Simulation summary

formula, symmetry, method, remark, formation enthalpy [eV atom⁻¹], lab value
CoNiGe₂, Pmc2₁, PET-OMat-S (machine-learned potential), -, -0.26, -
Na₃Ba₃P₂Sb, P-62m, MACE-MPA-0 (machine-learned potential), -, -0.78, -
GaPSiS, P3m1, r2SCAN+rVV10, -, -0.47, -
Al2CO, P-4m2, PBEsol, -, -1.27, -
Zr₃S₂Se₂Te₂, P3m1, r2SCAN+rVV10, -, -1.49, -
Ba₂AuAs, R-3m, WC, -, -0.86, -
SrHgSi, P6₃/mmc, PET-OMat-S (machine-learned potential), -, -0.36, -
Cu₃Sn, I4/mmm, r2SCAN, -, 0.07, Cu3Sn (ε): formation enthalpy = -31 kJ/mol (298 K)
Ca₄Ir₂PdPtZn₂, Cm, optPBE-vdW, -, -0.69, -
K₂InBiI₄Br₂, P1, r2SCAN, -, -1.22, -
K₂PbHfTe₄, P2/m, rev-vdW-DF2, doubtful: it includes the strain energy of another functional's geometry, -0.85, -
HgMg₃S₃Te, R3m, r2SCAN, -, -1.19, -
K3Au2Br, P4/mmm, PBEsol, -, -0.67, -
Ni2PdSn, P63/mmc, BEEF-vdW, -, -0.15, -
Mg2SiGeAs4, I-4, HSE06, -, -0.39, -
SnMgSSe, P-4m2, r2SCAN, -, -0.78, -
NaBeN, P63/mmc, PBEsol, -, -0.60, -
ordered In₀.₈Ga₀.₂As, I-4, r2SCAN, -, -0.40, -
CaCdPH, P63mc, PBEsol+D3(BJ)-ATM, -, -0.63, -
PdIn₂, Fm-3m, LDA, -, -0.45, -
InAl₅As₃P₃, P3m1, r2SCAN, -, -0.62, -
Sr₂MgSb₂, Cmc2₁, LDA, doubtful: it includes the strain energy of another functional's geometry, -0.96, -
Mg₂Cd₂SeS₃, P1, rev-vdW-DF2, doubtful: it includes the strain energy of another functional's geometry, -1.02, -
LaYPd2, Fm-3m, r2SCAN, -, -0.81, -
MgZn5S4Te2, Cm, r2SCAN, -, -0.91, -
ordered Ba₀.₈Ca₀.₂Se, R-3m, PBEsol, -, -2.05, -
BaSrHgSb₂, Cmc2₁, r2SCAN, -, -1.02, -
In₂Au₂Ag, P-3m1, LDA, doubtful: it includes the strain energy of another functional's geometry, -0.17, -
CaCl₂ (calcium chloride), Fm-3m, r2SCAN, -, -2.69, CaCl2 (Pnnm): formation enthalpy = -190 kcal/mol
CdSrICl₃, R3m, r2SCAN, -, -1.83, -
LaYSe₃, Pnma, PBEsol, -, -1.95, -
Th₂NAsO, P3m1, r2SCAN, -, -2.55, -